Calculated properties

When Rb2Pb2O3 (space group R-3m) is calculated with a calculation of effective masses (r2SCAN on HSE06's structure, without spin-orbit coupling), the mean hole mass in r2SCAN is 0.38 mₑ, the density-of-states mass of the electrons is 0.80 mₑ, the electron mass in the lightest direction is 0.42 mₑ, the electron mass in the heaviest direction is 0.61 mₑ, the electrons' distance to the next band at their edge is 0.00 eV and the density-of-states mass of the holes is 0.36 mₑ. When tetragonal Li$_{4}$BeP$_{2}$ (space group No. 115) is calculated with a calculation of effective masses (r2SCAN on HSE06's structure, without spin-orbit coupling), the mean hole mass in r2SCAN is 0.43 mₑ, the density-of-states mass of the electrons is 1.01 mₑ, the electron mass in the lightest direction is 0.45 mₑ, the electron mass in the heaviest direction is 0.75 mₑ, the electrons' distance to the next band at their edge is 0.00 eV and the density-of-states mass of the holes is 1.87 mₑ. We ran a calculation of effective masses (r2SCAN on HSE06's structure, without spin-orbit coupling) on trigonal BiGeSbO$_{6}$ (space group No. 149) and found that its mean hole mass in r2SCAN is 0.64 mₑ, its density-of-states mass of the electrons is 0.44 mₑ, its electron mass in the lightest direction is 0.37 mₑ, its electron mass in the heaviest direction is 0.69 mₑ, its electrons' distance to the next band at their edge is 1.68 eV and its density-of-states mass of the holes is 1.01 mₑ. We ran a calculation of effective masses (r2SCAN on HSE06's structure, without spin-orbit coupling) on RbHf2N3 (space group I4/mmm) and found that its mean hole mass in r2SCAN is 0.58 mₑ, its density-of-states mass of the electrons is 0.66 mₑ, its electron mass in the lightest direction is 0.22 mₑ, its electron mass in the heaviest direction is 8.03 mₑ, its electrons' distance to the next band at their edge is 2.17 eV and its density-of-states mass of the holes is 1.30 mₑ.